With DFT (PBEsol), we obtain for WMn2Pt (P4/mmm) (-0.8% uniaxial strain along [110]) a lattice constant a of 3.783 Å, a c lattice constant of 3.601 Å, a volumetric mass density of 15.76 g/cc, a nearest-neighbor distance averaged over all atoms of 2.611 Å, a shortest Mn–X distance (X in the first shell) of 2.611 Å and a maximum first-shell bond length around manganese of 2.685 Å.

With HSE06 hybrid DFT, we obtain for Cl6 K1 V1 (F-43m, No. 216) a calculated Eg^dir of 2.005 eV.

With PET-OMAD-S (machine-learned potential), we obtain for N2 Ta1 Ti1 (Pmc2_1, No. 26) a cell volume per atom of 12 A^3/atom.

With DFT-LDA, we obtain for Ru1 Sn1 Ti1 Zn1 (I-4m2, No. 119) a cell volume per atom of 15 A^3/atom.